DFT results

Co2SbAsS2 in P21 by PBEsol => lowest optical phonon at the zone centre (negative if imaginary) 123.5 cm⁻¹
HfZrTiS6 (hafnium zirconium titanium sulfide) in Cm, #8, -2.4% uniaxial strain along [010] by HSE06+D3(BJ) => calculated band gap 1.14 eV
SeO2 in P42/mbc, -2% biaxial strain in the (001) plane by r2SCAN+D3(BJ) => energy relative to the unstrained cell 2.437 meV/atom, mean in-plane stress, positive in tension -1.404 GPa
Hf2PdN (hafnium palladium nitride) in R-3m, #166 by PET-OMat-S (machine-learned potential) => volume 15.4 Å³ per atom
In6AlP7 in R3m by mBEEF (remark: doubtful: it includes the strain energy of another functional's geometry) => energy of formation -0.36 eV per atom
Ba3CaCl4Si2Sr2 in C2, #5 by r2SCAN (remark: doubtful: the gap is so narrow that the bands may be inverted) => mean electron mass 0.44 electron masses
ZrPtRuZn intermetallic in F-43m, #216 by optB88-vdW => density of states within about 0.2 eV of the Fermi level 0.175 states/eV per atom, mean Fermi velocity 4.773 10⁵ m/s
HfSnPt2Se8 in P2/m by r2SCAN+D3(BJ) => calculated band gap 0.50 eV
Mn2FeOsSi8 (manganese iron osmium silicide) in I4/mmm, #139 by RPA@PBEsol (remark: doubtful: it includes the strain energy of another functional's geometry) => energy of mixing from MnFeSi4 and MnOsSi4 in the P4/mmm structure 7.548 meV/atom
ordered RbI0.5Cl0.5 in Amm2, #38 by HSE06 => calculated band gap 4.87 eV
Zn5Se4Te in I-4m2, +2% biaxial strain in the (100) plane, other dimensions held by Stillinger-Weber (force field) => lowest optical phonon at the zone centre (negative if imaginary) 57.34 cm⁻¹
CdHgZn2S4 in R3m by LDA => volume 21.5 Å³ per atom
BaZrWO6 in P312 by MS1 => energy of formation -2.94 eV per atom
Ge2La2NSc2 in I4/mmm, #139 by PET-MAD-S 1.6 (machine-learned potential) => elastic constant C44 30.46 GPa, Poisson's ratio (Hill average) 0.229, longitudinal speed of sound in a polycrystal 4.577 km/s, transverse speed of sound in a polycrystal 2.714 km/s, elastic Debye temperature 319.1 K
AgGaZn5 in P4/mmm by MACE-MPA-0 (machine-learned potential) => bulk modulus 59 GPa
LaY2Rh3C6 (lanthanum yttrium rhodium carbide) in C2, #5 by PBEsol (remark: doubtful: it relaxed to a cell whose proportions differ from the given one's by over 8%) => density of states within about 0.4 eV of the Fermi level 0.228 states/eV per atom, shear modulus (Hill average) 73.63 GPa, Young's modulus (Hill average) 191.4 GPa, highest zone-centre vibration of the computed cell 1425 cm⁻¹, energy of mixing from YRhC2 and LaRhC2 in the Amm2 structure 16.72 meV/atom, Poisson's ratio (Hill average) 0.300